Calculated properties

1. B₇N₄P₃ [Imm2], C_N (site 3 of 4), 12.5% C doping: HSE computed gap between filled and empty levels 0.000 eV
2. VOF [P4₁2₁2]: r²SCAN formation energy -2.94 eV/atom
3. Pd₉In₂Sb (palladium indium antimonide) [P4/mmm], neutral In_Pd (site 4 of 4), supercell of 24 atoms: GGA-PBEsol density of states within about 0.4 eV of the Fermi level 0.350 states/eV per atom
4. In2GaAl2As5 [C2], (100) surface, 4.6 Å film: HSE (remark: doubtful: so small a gap may close between the k-points) computed band gap 0.04 eV